First-principles data

At the HSE06 level, BaPdSn3 (Fmm2) shows a calculated bandgap energy of 0.00 eV. At the r²SCAN+D3(BJ) level, La3LuO6 (P3m1) (+3.6% uniaxial strain along [0001]) (remark: without LO-TO splitting) shows an ω_max(Γ) of 538 cm-1. At the HSE06 level, MnAu5 (P-62m) (at 3 GPa) shows a calculated bandgap energy of 0.00 eV. According to r2SCAN, Ga4AlAs3N2 (#5) has an average distance d_avg from N to the 4 nearest atoms of 2.001 angstrom and an average distance d_avg from As to the 4 nearest atoms of 2.426 angstrom. At the HSE06 level, RuGaGe (#216) (remark: without LO-TO splitting) shows an ω_max(Γ) of 185 cm-1. According to HSE12+SOC, BaScCu2Ge2 (#164) has a calculated bandgap energy of 0.00 eV. At the r²SCAN-L level, BAl2As3 (#156) shows an E_form of -0.23 eV per atom. At the r²SCAN-L level, YHfAs (#129) shows an electronic DOS in a window of about ±0.2 eV centered on the Fermi energy of 0.747 states/eV per atom. At the PBEsol level, Ba2SF2 (P-3m1) shows a C33 of 88.03 GPa, a C44 of 28.87 GPa, a ν (Hill average) of 0.297, a polycrystalline longitudinal sound velocity of 4.285 km/s, an isotropic aggregate VS of 2.301 km/s and a Debye temperature from elastic wave velocities of 264.9 K. At the SCAN+rVV10 level, MgHfPd2 (#225) shows a calculated bandgap energy of 0.00 eV. According to PET-MAD-S 1.6 (machine-learned potential), Be2CdSSe2 (#36) has a mean atomic volume of 19.3 Å3/atom. According to rMS-RPBEl, Ta2Hf5 (#139) has an E_form of 0.10 eV per atom. At the PET-MAD-S 1.6 (machine-learned potential) level, CsYSeTe (#160) shows a lowest ω_opt(Γ) (< 0 if imaginary) of 54.12 cm-1, a mean κ_lat (T = 300 K) of 1.921 W/m-K, a phonon thermal conductivity κph in the plane normal to c at room temperature of 2.309 W/m-K, a lattice thermal conductivity in the c direction at room temperature of 1.144 W/m-K and an average κL at room temperature (isotopically pure) of 1.929 W/m-K. According to PBEsol+DMFT, NbNiCo4 (#216) (at the lattice parameters of NbIrCo4) has a long-time d-shell moment in the paramagnet (maximum over sites) of 0.553 Bohr magnetons, a maximum equal-time d-shell moment of 1.763 Bohr magnetons and an effective mass enhancement of 1.967. At the GAM level, alpha-Ta2C (#164) shows an electronic DOS in a window of about ±0.4 eV centered on the Fermi energy of 0.253 states/eV per atom. At the SCAN level, HfTiNiSi3 (#38) shows a calculated bandgap energy of 0.00 eV. According to PET-MAD-S 1.6 (machine-learned potential), BaZnGa2Al (#119) has an E_form of -0.43 eV per atom. According to HSE06, BaZnAsH (#129) (remark: without LO-TO splitting) has an ω_max(Γ) of 844 cm-1. According to LDA, GeSb2STe3 (R3m) (remark: doubtful: it includes the strain energy of another functional's geometry) has an E_form of -0.16 eV per atom. According to MACE-MPA-0 (machine-learned potential), Ba3Sc4O9 (#148) has a mean atomic volume of 14.9 Å3/atom. According to LDA, CrRh2 (#12) has an electronic DOS in a window of about ±0.4 eV centered on the Fermi energy of 1.177 states/eV per atom and a maximum site-projected spin moment of 0.825 Bohr magnetons. At the HSE06 level, KGaSiS4 (#82) (remark: without LO-TO splitting) shows an ω_max(Γ) of 514 cm-1. According to PBEsol, NiGaO3 (#194) (biaxially strained by +1% in the (11-20) plane) has a perpendicular strain ε⊥ along the (11-20) normal of -1.202 %. According to PBEsol, MgCdZn2TeSe3 (#8) has a highest zone-center phonon frequency of the computed cell of 292.5 cm-1 and an excess enthalpy over a mechanical mixture of I-42m MgCdZn2Te4 and I-42m MgCdZn2Se4 of 9.973 meV per atom.